Calculated properties

Within r2SCAN, La3Ag2Au9 (Immm) is found to have a mean Bader effective charge QB of La of 1.74 e, a mean Bader effective charge QB of Ag of 0.03 e and a mean Bader effective charge QB of Au of -0.59 e.

Within r2SCAN, CuCo4S8 (F-43m) is found to have a mean Bader effective charge QB of Cu of 0.62 e, a mean Bader effective charge QB of Co of 0.77 e and a mean Bader effective charge QB of S of -0.46 e.